[DFT-r2SCAN] orthorhombic K3Hg4 intermetallic (Immm): ε″ (interband, 0.5 eV) = 36, ε″ (interband, 0.75 eV) = 12, ε″ (interband, 1 eV) = 7.2, ε″ (interband, 1.25 eV) = 4.6, ε″ (interband, 1.5 eV) = 4.5, ε″ (interband, 2 eV) = 1.7